r2SCAN+D3(BJ) run on S1 Si1 Te1 (C2) (remark: doubtful: the cell and its end members may not have kept one structure) finished: alloy formation enthalpy from the Ibam parent compounds SiS2 and SiTe2 = 33.51 meV atom⁻¹